Computed values

ordered InP0.5As0.5 (I-42d) | PBE+D3(BJ) | CBM effective mass 0.02 m_0
Al4 As2 Ga2 P1 Sb3 (Pm), tin on the gallium site (next to 1 As, 1 P and 2 Sb), 1 in 4 | r²SCAN+rVV10 (remark: doubtful: it includes the strain energy of another functional's geometry) | substitutional energy 1.31 eV
CaSeO4 (I41/a), H substituting for O, 1 in 16 | GGA-PBE | total spin magnetic moment of the cell 1 μB | maximum site-projected spin moment 0.572 μB
delta-Al3Ni2 (P-3m1), (0001) surface, 9.8 Å film | PBE+D2 | vacuum work function 4.05 eV
ordered Sn0.5Ge0.5Se0.25Te0.75 (Cm) | GGA-PBE | isotropic shear modulus μ (Hill approximation) 18.36 GPa | Young's modulus (Voigt–Reuss–Hill average) 45.77 GPa | ν_VRH 0.246 | longitudinal wave velocity of the polycrystalline aggregate 3.035 km s⁻¹ | polycrystalline shear wave velocity 1.761 km s⁻¹
Fe1 Pd1 Si4 (R-3m), neutral vacant palladium site, 24-atom cell | LDA | electronic density of states near the Fermi level (within about 0.4 eV) 0.428 states/eV per atom
alpha-TiO (C2/m), (100) surface, 9.7 Å film | CHGNet 0.3.0 (machine-learned potential) | surface formation energy 0.74 J m⁻²
C4 Ti7 W1 (R3m), neutral vacant carbon site (next to 5 Ti and 1 W), 24-atom cell | r²SCAN | electronic density of states near the Fermi level (within about 0.4 eV) 0.657 states/eV per atom
Li1 Mg7 (P-6m2), copper on the magnesium site (site 3 of 3), under +0.5% of biaxial strain in the (0001) plane, 1 in 21 | LDA (remark: doubtful: it includes the strain energy of another functional's geometry) | substitutional energy 0.45 eV
Al1 In1 Se3 (Cc) | MACE-MPA-0 (machine-learned potential) | Debye temperature derived from elastic moduli 202.1 K
C1 Hf1 N2 Ti2(110) surface (I4/mmm), 8.8 Å film | GGA-PBEsol | vacuum work function 3.09 eV
MAX-phase Ti2AlN(11-20) surface, 4.5 Å film | LDA | vacuum work function 3.80 eV